Computed values

alpha-SnSe in Pnma, Cl substituting for Se, 12.5% Cl; r2SCAN+rVV10; lattice parameter a: 11.74 Å; b-axis lattice constant: 4.082 Å; c-axis lattice parameter: 4.497 Å; average distance from the impurity site to the 3 nearest atoms: 3.013 Å; ΔV/V (per-atom volumes): -1.238 %